DFT results

Task: estimate the LAK on r2SCAN geometries result for an In atom (neighbours O at 2.11, 2.13, 2.16, 2.17, 2.30 and 2.35 Å; nearest metal Zn at 3.06 Å; 4.73 Å from the defect) at an O vacancy holding one H (charge 0; as H on metal; the missing O was bonded to 2 In and 1 Ga; nearest metals Ga at 1.7 Å, In at 2.3 Å, In at 3.3 Å, Ga at 3.5 Å and Zn at 3.7 Å) in a-InGaZnO4 obtained at a quenching rate of 270 K ps⁻¹ (remark: a learned potential made the glass; this form is never the stable one in HSE06).
Answer: net s spin on the atom (in its PAW sphere) 0.002 electrons, net p spin on the atom (in its PAW sphere) 0.002 electrons and net d spin on the atom (in its PAW sphere) 0.001 electrons

Task: estimate the HSE06-D3(BJ)//r2SCAN+rVV10 result for the reaction O-H* + Hf(MeCp)2Me2 → O-Hf(MeCp)2Me* + CH4 (Hf(MeCp)2Me2 = dimethylbis(methylcyclopentadienyl)hafnium) at a full inhibitor layer of acetic acid (bound by AcOH + OH* → C2H3O2* + H2O; 6.7 per nm²), less one molecule per cell, on non-crystalline HfO2 with 6.7 surface OH groups per square nanometer (1.19 nm² surface unit cell) (remark: not checked against measurements; a surface atom is drawn up, over an unknown barrier; one patch of a glass that a learned potential made).
Answer: reaction energy (from the separated reactants to the adsorbed products) -1.65 eV and reaction energy (from the separated reactants to the separated products) -1.53 eV

Q: What does r2SCAN+rVV10//rev-vdW-DF2 give for the reaction CH3C(O)2CHC(CH2)O* → CH3C(O)2CHC(CH)O* + H* on Mo(110) (remark: the same calculation in rev-vdW-DF2 missed its lab check)?
A: The activation barrier from the adsorbed reactant is 0.77 eV.

Q: What does HSE06 ΔSCF on r2SCAN+rVV10 geometries give for a surface O atom (bonded to Si, and to Si of the adsorbate; level with the adsorbate-free surface's top heavy atom) beside the adsorbed product of the step O-SiMe2(NMe2)* + O3 → O-SiMe(NMe2)(CH2-OOOH)* (earlier: SiMe2(NMe2)2 binds at O-H and loses NMe2 as HNMe2) on α-cristobalite SiO2(101) surface with 4.9 single silanol groups per nm² (coverage 0.61 × 10¹⁴ cm⁻²) (remark: its lab check passed, but had no case like this; the product may have lower forms)?
A: The core-level O 1s binding energy (from the vacuum level of the adsorbate-free surface, calibrated to one measured line) is 537.76 eV and the core-level O 1s binding-energy shift (relative to the substrate's own line) is -0.19 eV.

Q: What does transition-state theory on optB88-vdW//r2SCAN+rVV10 give for the reaction AlMe3 → C3H8Al* + H* (by C-H scission; AlMe3 = trimethylaluminium) at a full inhibitor layer of butanethiol (bound by BuSH → C4H9S* + ½ H2; 5.7 per nm²), less one molecule per cell, on bare Ru(0001) (1.57 nm² cell, gas at 10 Pa) (remark: not checked against measurements; from a constrained structure, not a true saddle; other bonds change too; the top may be a constrained point on the way into the layer; with estimated vibrations)?
A: The log10 of the reverse rate constant in s⁻¹ (250 °C) is 1.6.

Task: estimate the HSE06-D3(BJ)//r2SCAN+rVV10 result for the reaction Ge2H6(g) → Ge2H5* + H* (dissociative adsorption) at two neighbouring rebonded atoms at a step's foot (bare Si and bare Si) on otherwise H-covered Si(001)-2×1 with rebonded SB steps (4.73 nm² cell) (remark: r2SCAN+rVV10 missed its lab check on barriers; the saddle may be that of another motion).
Answer: activation barrier (from the adsorbed state) 0.08 eV, transition-state energy (relative to the separated reactants) -0.54 eV, reverse barrier 2.45 eV and overall barrier (largest rise from any state to a later one) 0.08 eV